crystal, symmetry, system, functional, result
LaCe2Sn3Bi6, C2/m, +3% uniaxial strain along [010], r2SCAN meta-GGA, longest distance from La to its first shell of neighbours 3.654 Å; mean transverse strain -1.030 %
LaFeO3, Imma, -0.8% biaxial strain in the (001) plane, r2SCAN meta-GGA, longest distance from La to its first shell of neighbours 3.264 Å; strain normal to the (001) plane 0.548 %
orthorhombic LaYNi2Ge4, Amm2, +0.75% biaxial strain parallel to (001), r2SCAN meta-GGA, longest distance from La to its first shell of neighbours 3.512 Å; strain normal to the (001) plane -0.721 %
La3AsS3, P21/m, -1.6% uniaxial strain along [001], HSE06 hybrid DFT, longest distance from La to its first shell of neighbours 3.138 Å; mean transverse strain 0.445 %
monoclinic La3Pd2Ge4, C2/m, [010] axis strained uniaxially by +0.5%, r2SCAN meta-GGA, longest distance from La to its first shell of neighbours 3.369 Å; mean transverse strain -0.183 %
La4CoBiSb, Amm2, -1.5% uniaxial strain along [100], r2SCAN meta-GGA, longest distance from La to its first shell of neighbours 2.973 Å; mean transverse strain 0.323 %
orthorhombic La3TiO4Cl5, Pnma, -1% biaxial strain parallel to (100), HSE06 hybrid DFT, longest distance from La to its first shell of neighbours 2.284 Å; strain normal to the (100) plane 1.037 %
monoclinic La3Cu2Ge4, C2/m, [100] axis strained uniaxially by -1.2%, r2SCAN meta-GGA, longest distance from La to its first shell of neighbours 3.327 Å; mean transverse strain 0.259 %
double perovskite LiLa2NbO6, -, [001] axis strained uniaxially by +0.5%, r2SCAN meta-GGA, longest distance from La to its first shell of neighbours 2.832 Å; mean transverse strain -0.170 %
La8Sb3As2S3, C2/m, -1% uniaxial strain along [001], r2SCAN meta-GGA, longest distance from La to its first shell of neighbours 3.187 Å; mean transverse strain 0.292 %
orthorhombic La4GeSi3, Pmm2, +0.75% biaxial strain parallel to (001), r2SCAN meta-GGA, longest distance from La to its first shell of neighbours 3.340 Å; strain normal to the (001) plane -0.429 %
orthorhombic LaCoO3, Imma, under 6 GPa pressure, DFT (PBEsol), longest distance from La to its first shell of neighbours 2.478 Å; change in volume -2.929 %